Calculations on hexagonal La2O3 (P-3m1) with GGA-PBEsol yield a frequency of the lowest Γ-point optical mode (negative values denote imaginary frequencies) of 103.9 1/cm, an isotropic average of the lattice thermal conductivity tensor at 300 K of 4.031 W m⁻¹ K⁻¹, a κ_L perpendicular to c at 300 K of 4.114 W m⁻¹ K⁻¹, a lattice thermal conductivity κ_L along c at 300 K of 3.867 W m⁻¹ K⁻¹ and a Tr(κ_L)/3 at 300 K with zero isotopic mass variance of 4.032 W m⁻¹ K⁻¹. With PET-OMAD-S+D3(BJ) (machine-learned potential), we obtain for In2Ga4AlP7 (Imm2) an average volume per atom of 21.0 Å³ per atom. Calculations on CuZn4 (#139) (lattice fixed to that of Pt4Cu) with WC yield a density of electronic states g(E) within roughly 0.2 eV on either side of the Fermi level of 0.296 states/eV per atom. Calculations on La2OTeS (#46) with DD-r2SCANH yield a theoretical bandgap energy of 1.85 eV. Calculations on NaGaO2 (R-3m) (+3% biaxial strain in the (0001) plane, other dimensions held) with HSE yield a theoretical smallest valence-to-conduction band gap at the same k-point of 4.704 eV, an E(ε) − E(0) of 21.77 meV atom⁻¹ and an average in-plane stress (tensile positive) of 10.65 GPa. Calculations on Heusler Co2MnTi (Fm-3m) with LDA yield an average volume per atom of 11.4 Å³ per atom. With PET-OMat-S (machine-learned potential), we obtain for Au7RhTi4 (#12) an enthalpy of formation of -0.31 eV atom⁻¹. Calculations on YNi2In (R-3m) with PBEsol+DMFT yield a largest long-lived d-shell local moment in the paramagnetic state of 0.062 μ_B, a max. d-shell μ_inst of 0.978 μ_B and a mass enhancement m*/m of 1.242.